Simulation summary

| compound | case | functional | remark | interstitial H energy relative to the most stable H site there [eV] |
|---|---|---|---|---|
| H diffusion along the coincidence interface of Rh(111) with O-terminated α-quartz SiO$_{2}$(0001) | matched at 13:4 surface cells, rotated by 13.9°, SiO2 strained by -1.5% and -1.5% | r²SCAN | this method missed its lab check; an idealized interface; some host atoms leave their sites in the lowest form; a lower state lies just beyond the searched zone | 0.00 |